Simulation summary

Sn-substituted perovskite SrZrO3 (6 Sn on Zr sites per 8 formula units), one quasi-random cell, stress-free, space group P21/m by r²SCAN+rVV10 (remark: not checked against measurements) -> average length of the bonds to strontium 2.680 angstrom, minimum Sr bond distance d_min 2.497 angstrom, ECoN(Sr) 8.3, largest deviation of Sr from its ideal lattice site 0.18 angstrom, average length of the bonds to tin 2.060 angstrom, minimum Sn bond distance d_min 2.043 angstrom
perovskite SrZrO3 with 1 Ge for Zr in 8 formula units, stress-free, space group P-1 by r²SCAN+rVV10 (remark: not checked against measurements) -> average length of the bonds to strontium 2.701 angstrom, minimum Sr bond distance d_min 2.481 angstrom, ECoN(Sr) 8.5, largest deviation of Sr from its ideal lattice site 0.16 angstrom, average length of the bonds to zirconium 2.087 angstrom, minimum Zr bond distance d_min 2.063 angstrom